Simulation summary

compound; symmetry; system; method; remark; specific surface energy [J m-2]
CsK2; P6_3/mmc; (20-21)-oriented surface; r2SCAN+rVV10; -; 0.13
Zr4CuAl; I422; (001)-oriented surface; r2SCAN meta-GGA; -; 1.84
W7Mo; Im-3m; (110) surface; r2SCAN meta-GGA; -; 3.47
Ag2HgSiTe3S; Cm; (001) surface; r2SCAN+rVV10; may be polar; 0.63
BaCa15Ge16O48; Cm; (10-1)-oriented surface; r2SCAN meta-GGA; -; 1.30
Sc3PdAl3Ge2; P-62m; (10-10)-oriented surface; r2SCAN+rVV10; -; 1.42
InV2O5; Cmcm; (023)-oriented surface; r2SCAN meta-GGA; -; 0.84
YCo3B2; P6/mmm; (30-31)-oriented surface, ISPIN = 1; RPBE; -; 2.13
Sc4ZrO; C2/c; (001) surface; r2SCAN+rVV10; -; 1.60
Ba2Zn3As2O2; I4/mmm; (105)-oriented surface; r2SCAN meta-GGA; -; 0.58
Zr3Ge; P4_2/n; (101)-oriented surface; r2SCAN meta-GGA; -; 1.82
Fe7Co2; P-3m1; (11-20) surface; r2SCAN meta-GGA; -; 2.60